Simulation summary

[HSE06] V_O–F complex near the a-SiO2/a-InGaZnO4 interface, model 2, 0.4 Å into the a-SiO2 from interface 1 (remark: one site in one model; this method missed its lab check): isotropic In-115 hyperfine coupling of the atom with the most spin (charge state 0) = 9206.7 MHz
[HSE06] oxygen vacancy (V_O) close to the interface between amorphous Al2O3 and amorphous InGaZn4O7, at a depth of 3.8 Å in amorphous InGaZn4O7 from interface 2, with 1 Ga, 1 In and 1 Zn nearest neighbors (remark: one site in one model; this method missed its lab check): isotropic In-115 hyperfine coupling of the atom with the most spin (charge state +1) = 6247.5 MHz
[HSE06] oxygen vacancy (V_O) close to the interface between amorphous Al2O3 and amorphous InGaZnO4, a-InGaZnO4 side, 6.4 Å from interface 1, local coordination 2 In + 2 Zn (remark: one site in one model; this method missed its lab check): isotropic In-115 hyperfine coupling of the atom with the most spin (charge state +1) = 2076.7 MHz
[HSE06] oxygen vacancy (V_O) close to the interface between amorphous Al2O3 and amorphous In3GaZn2O8, at a depth of 1.1 Å in amorphous In3GaZn2O8 from interface 1, with 1 Ga, 1 In and 1 Zn nearest neighbors (remark: one site in one model; this method missed its lab check): isotropic In-115 hyperfine coupling of the atom with the most spin (charge state +1) = 8343.1 MHz